At the LDA on r²SCAN+rVV10 geometries level, a slab model of the orthorhombic Pca21 Hf0.5Zr0.5O2 (110) surface (free-standing, 8 cation layers) (polarization along the c axis, alternating Hf/Zr layers, coverage of 3 HCl per 37 Å² on each surface) (remark: not checked against measurements; sensitive to the arrangement of H) shows a vacuum-level difference ΔE_vac between the two sides (absolute value) of 0.01 eV. At the PBEsol on r²SCAN+rVV10 geometries level, an unsupported 8-cation-layer HfO2 (100) slab cleaved from the tetragonal P42/nmc phase (Miller indices referred to a 3.6 × 3.6 × 5.2 Å cell, 1 H2O adsorbed per 37 Å² surface cell on each side) (remark: not checked against measurements; it may have no barrier to the lower form; sensitive to the arrangement of H; only metastable) shows a vacuum-level difference ΔE_vac between the two sides (absolute value) of 1.04 eV.